First-principles data

B3LYP predicts that hcp scandium has a magnetic moment of 0.71 μB/atom.
r²SCAN+D3 predicts that CaTi2O4-type magnesium chromite (remark: in its own antiferromagnetic order) has a magnetic moment of 0.00 μB/atom.